Computed values

Task: estimate the MACE-MPA-0 (machine-learned potential) result for ordered Ta0.6Nb0.4 (C2/m, #12).
Answer: atomic volume 18.3 Å3/atom